Calculated properties

* β-Si3N4 [P63/m], Al on Si's site next to Si on N's site, on the N site with 3 Si neighbours at a mean 1.73 Å, net spin 1 μB at charge +3 and 0 μB at charge +2, in a metastable form at charge +3: r2SCAN (remark: it has rearranged away from the named sites; one charge is never the lowest (negative U); one charge would lose its carrier to a band; such energies were too low in their lab check) vertical luminescence energy for conduction-band electron capture, initial defect charge +3 4.58 eV, vertical absorption energy for exciting a valence band electron to the defect at charge +3 0.41 eV
* gaseous GeCl3(NiPr2), name: trichloro(diisopropylamino)germane: B2GP-PLYP-D3(BJ)//ωB97X-D3(BJ) (remark: not checked against measurements; the ion is at best metastable) adiabatic ionisation energy 8.09 eV
* amorphous In2O3 (a-In2O3), O atom (bonded to 4 In; 2.77 Å from the defect) at an O vacancy holding two H (charge +2; as one H on metal and a hydroxyl; the missing O was bonded to 3 In; nearest metals In at 2.2 Å, In at 2.3 Å, In at 2.4 Å, In at 3.2 Å and In at 3.2 Å): LAK on r²SCAN geometries (remark: such values missed their lab check; a learned potential made the glass) C_Q (e²qQ/h) of ¹⁷O 1.88 MHz
* Si–N bond cleavage in Si(NH2)3-NH2 (silicon nitride cluster model) via acid hydrolysis with aqueous H3O⁺, 2 additional explicit H₂O, etchant at 1 mol L⁻¹, alternative pathway (associative) rather than the lowest found: ωB97M-V/C-PCM//B3LYP-D4 (remark: this method missed its lab check; ωB97M-V's Si-N barriers are far below those from measured etch rates) Gibbs energy of activation at 25 °C taken as the largest increase from the reactants or any preceding minimum 30.4 kJ mol⁻¹
* amorphous In-Zn oxide (In:Zn = 1:1), Zn atom (bonded to 4 O; 3.81 Å from the defect) at an O vacancy holding one H (charge +1; as H on metal; the missing O was bonded to 1 In and 3 Zn; nearest metals In at 1.8 Å, Zn at 2.1 Å, Zn at 2.3 Å, Zn at 3.1 Å and Zn at 3.3 Å): LAK on r²SCAN geometries (remark: such values missed their lab check; a learned potential made the glass; includes a lasting rearrangement of the glass) ⁶⁷Zn NMR quadrupolar coupling parameter C_Q -13.7 MHz
* m-HfO2, nearest-neighbor V_O–V_O pair, at O sites with 4 Hf neighbors (average 2.20 Å) and 4 Hf neighbors (average 2.20 Å), spin moment 0 μB in the -2 charge state and 1 μB in the -3 charge state: HISS (remark: the spin is unsure; a lower electronic state was found; the host also self-traps holes; such values missed their lab check) PL FWHM (0 K, hole capture, initial charge -3) 0.43 eV
* near-interface V_Ga for SiO2 on polar-face Al0.25Ga0.75N, 0.8 Å into the Al0.25Ga0.75N from interface 1, the metal face, (0001), of Al0.25Ga0.75N against SiO2, at a site bonded to 3 N + 1 O: TASK (remark: one site in one model; the defect moves or rebonds away from this site; includes a wider rearrangement of the stack; not converged with the cell's size; the same calculation in HSE06 missed its lab check) spacing of the (q/q−1) and (q+1/q) charge transition levels, U_eff = ε(q/q−1) − ε(q+1/q), at q = +3 2.32 eV, spacing of the (q/q−1) and (q+1/q) charge transition levels, U_eff = ε(q/q−1) − ε(q+1/q), at q = +2 0.04 eV
* Co solute at the Ir Σ5(310)[001] STGB (fcc), 1.07 at/nm² of solute: r2SCAN (remark: this method missed its lab check; the solute's site lies off the boundary plane) E_seg at the most stable site (reference: most stable site in bulk Ir, negative = bound) -0.04 eV
* ZnO, nearest-neighbor Al_Zn–Ag_Zn pair, charge 0, atom: Al with 4 O at 1.74 to 1.80 Å, part of the defect: HSE06 ΔSCF on r²SCAN geometries (remark: such values missed their lab check, which had only other elements) Al 2p BE shift referenced to the aluminum-on-zinc defect with charge +1 -0.58 eV
* amorphous In-Zn-O with In:Zn = 1:5, Zn atom (bonded to 4 O at 1.88 to 2.11 Å), quenched structure 6, no defects: r2SCAN (remark: such values missed their lab check; a learned potential made the glass) ⁶⁷Zn NMR quadrupolar coupling parameter C_Q -23.2 MHz, quadrupolar asymmetry parameter ηQ 0.71
* hexagonal TaSi2 [P6222, hexagonal], vanadium replacing Ta: r2SCAN QTAIM atomic charge q(V) 0.93 e, μ(V) 0 Bohr magnetons, relaxation volume -4.9 Å3, d_min(V-Si) 2.54 angstrom, d_min(V-Ta) 3.25 angstrom
* the reaction Co(iPr-amd)2* → Co(CH3CH(CH3)NC(CH2)NCH(CH3)CH3)(iPr-amd)* + H* on Si-terminated CoSi2(111) precovered with 4.0 CH3 per nm², 1.49 nm² cell, iPr-amd: N,N'-diisopropylacetamidinate: harmonic transition-state theory on optB88-vdW//rev-vdW-DF2 (remark: the same calculation in rev-vdW-DF2 missed its lab check on clean surfaces' barriers; may be too fast, as any rise to the separated fragments isn't counted) log10 of the forward rate constant in s⁻¹ at 200 °C 0.0, log10 of the forward rate constant in s⁻¹ at 300 °C 2.1, log10 of the forward rate constant in s⁻¹ at 400 °C 3.6, log10 of the reactive sticking coefficient at 300 °C, neglecting site blocking by the layer -2.7
* gaseous RuH2(PF3)2, name: dihydridobis(trifluorophosphine)ruthenium: G0W0@ωB97X-D3(BJ)//ωB97X-D3(BJ) (remark: not checked against measurements) IE of occupied level 7, numbered from the top with degenerate levels merged 14.2 eV, IE of occupied level 8, numbered from the top with degenerate levels merged 15.8 eV, IE of occupied level 9, numbered from the top with degenerate levels merged 16.2 eV, IE of occupied level 10, numbered from the top with degenerate levels merged 17.3 eV, IE of occupied level 11, numbered from the top with degenerate levels merged 18.6 eV, IE of occupied level 12, numbered from the top with degenerate levels merged 19.4 eV
* hydrolytic cleavage of the germanium–oxygen bond of the GeO2 model compound Ge(OH)3-OGe(OH)3 by H2O in an aqueous medium, extra explicit H2O: 2, medium: pure water, mechanism: associative: ωB97M-V/C-PCM//B3LYP-D4 (remark: this method missed its lab check; the change with temperature is unreliable) decadic logarithm of the Eyring–Polanyi rate per bond in s⁻¹ at 80 °C in neat water 1.2, decadic logarithm of the Eyring–Polanyi rate per bond in s⁻¹ at 160 °C in neat water 1.3
* a-In–Ga–Zn–O with cation ratio In:Ga:Zn = 1:4:1, O atom (bonded to 2 Ga and 1 Zn; 2.78 Å from the defect) at an O vacancy (charge +2; the missing O was bonded to 3 Ga; nearest metals Ga at 2.4 Å, Ga at 2.7 Å, Ga at 2.9 Å, Ga at 3.3 Å and Ga at 3.5 Å): HSE06 on r²SCAN geometries (remark: such values missed their lab check; a learned potential made the glass; the sign means little, as η is near 1) C_Q (e²qQ/h) of ¹⁷O 4.30 MHz
* Zn-O bond cleavage in Zn(OH)(H2O)2-OIn(OH)2(H2O) (a cluster model for In, Ga, Zn or Sn oxides such as IGZO or ITO) by aqueous H3PO4, 3 extra explicit H2O, [etchant] = 1 M, incoming ligand coordinates to the metal first: ωB97M-V/SMD//B3LYP-D4 (remark: this method missed its lab check; includes the metal's uptake of water; the metal may hold too few waters; forms with a further bridge, which can be much lower, were left out) G_rel of the reactant complex (RC) at 25 °C, with the infinitely separated reactants set to zero -73.4 kJ mol⁻¹, ΔG_TS1 relative to the sum of the isolated reactants (Zn–O bond making, T = 25 °C) -65.9 kJ mol⁻¹, Gibbs free energy of the intermediate (bond intact, new non-water ligand on the metal) relative to the separated reactants at 25 °C -87.0 kJ mol⁻¹, Gibbs free energy of TS2 (Zn–O bond cleavage with H transfer) relative to the separated reactants at 25 °C -54.4 kJ mol⁻¹
* (001)-oriented polar orthorhombic Hf0.5Zr0.5O2 (space group Pca2_1) between short-circuited (110)-oriented tungsten electrodes, 8 cation planes thick, ordered alloy, bcc W strained to fit the film, abrupt single-domain model, polarization counted from cubic fluorite, with 1/2 H added for each outermost cation at its top interface, at the bottom electrode: LDA on r²SCAN+rVV10 geometries (remark: the same calculation in r2SCAN+rVV10 missed its lab check; includes any change in the interface's bonding) change in the interfacial barrier EC − EF on ferroelectric switching (P away from minus toward the electrode) -0.44 eV
* H-terminated Si0.5Ge0.5(100)-(2×1) with one H per dimer atom, reaction Si-H* + Sn(NMe2)4 → Si-Sn(NMe2)3* + HNMe2 (ligand exchange on a hydrogen-ended surface), 1.22 nm² surface cell: r²SCAN+rVV10 (remark: not checked against measurements; one random arrangement of the alloy) adsorption energy of the reactant before it reacts (negative values mean binding) -0.67 eV, energy of reaction between isolated reactants and isolated products -0.84 eV, energy of the separated products relative to the separated reactants, at the best site found -1.16 eV, energy change from separated reactants to products still adsorbed on the surface -0.79 eV
* gaseous SiMe3(hfac), name: (hexafluoroacetylacetonato)trimethylsilane: ωB97M-V//ωB97X-D3(BJ) weight of C-centered 2p orbitals in the vertical-ionization hole orbital 58 %, weight of O-centered 2p orbitals in the vertical-ionization hole orbital 35 %, r_rms (ionized orbital, vertical ionization) 1.9 angstrom
* GaN, nearest-neighbor Zn_Ga–As_N pair, charge 0, spin 1/2, about Cs symmetry, nucleus: Zn with 3 N at 1.96 Å and 1 As at 2.37 Å, part of the defect, 2.37 Å from the atom with the most spin: r²SCAN on HSE06 geometries CQ(⁶⁷Zn) 51.2 MHz, spin-up minus spin-down electron count in the atom's Voronoi cell 0.099 electrons
* the gas-phase ligand exchange RuHF4 + SiH4 → RuH2F3 + SiH3F: ωB97M-V//ωB97X-D3(BJ) tunneling correction κ (Eckart) for the highest-energy TS, quartet path, 100 °C 1, tunneling correction κ (Eckart) for the highest-energy TS, quartet path, 200 °C 1, tunneling correction κ (Eckart) for the highest-energy TS, quartet path, 300 °C 1, tunneling correction κ (Eckart) for the highest-energy TS, quartet path, 400 °C 1
* the gas-phase oxidative addition Rh(MeCp) + CH4 → RhH(MeCp)(CH3): ωB97M-V//ωB97X-D3(BJ) (remark: this method missed its lab check on activation energies; DFT didn't confirm the whole path) ΔHTS (T = 298 K, triplet, step 2/2, rel. to separated reactants) 29.0 kJ mol⁻¹
* Al2O3/GaN(0001) interface with a nearby oxygen vacancy, 4.8 Å into the amorphous Al2O3 from interface 1, the Ga face, (0001), of GaN against Al2O3, total charge +2, reaction: H in the O vacancy + H on a nearby anion → the vacancy + H2: r²SCAN + transition-state theory with a kT/h prefactor (remark: one path at one site in one model; not checked against measurements) log10 of the zero-point-energy-corrected forward reaction frequency in Hz (s⁻¹) at 125 °C 1.9, log10 of the zero-point-energy-corrected forward reaction frequency in Hz (s⁻¹) at 400 °C 6.6, log10 of the reverse-reaction rate per second with zero-point vibrational energy correction, 125 °C 10.4, log10 of the reverse-reaction rate per second with zero-point vibrational energy correction, 400 °C 11.7
* Zn/Al(100), single adatom at a close-packed step: transition-state theory on PBEsol with r²SCAN+rVV10's prefactor (remark: the same calculation in r2SCAN+rVV10 missed its lab check on barriers) Γ_hop per path for step descent at 25 °C 4.8 s⁻¹, Γ_hop per path for step descent at 100 °C 1300 s⁻¹, Γ_hop per path for step descent at 250 °C 800000 s⁻¹, Γ_hop per path for step descent at 400 °C 2.8e+07 s⁻¹